Computed values

HSE06 gives tetragonal TaIrNi2 (space group P4/mmm) a density of states within about 0.2 eV of the Fermi level of 0.238 states/eV per atom, a mean Fermi velocity of 3.481 10⁵ m/s, a shear modulus (Hill average) of 132.1 GPa, a Young's modulus (Hill average) of 341.6 GPa, an elastic constant C11 of 422.3 GPa and an elastic constant C12 of 245.4 GPa. M06 gives Ga2Al8P4Sb5As (space group C2) (+1% biaxial strain in the (001) plane) a theoretical smallest direct gap of 1.863 eV. PET-MAD-S 1.6 (machine-learned potential) gives orthorhombic ordered MgP0.5As1.5 (space group Cmc21) a formation energy of -0.33 eV/atom. r2SCAN predicts that monoclinic Ta2Ru3CrN6 (space group C2/m) has a mean distance from the Ru site to its 6 nearest neighbours of 2.193 Å.